[r2SCAN+rVV10] Cu₂WS₄(001) on top of AlSb(100): work of interfacial separation = 0.27 J/m2, shortest interatomic distance across the interface = 2.48 Å, interfacial dipole = -0.68 eV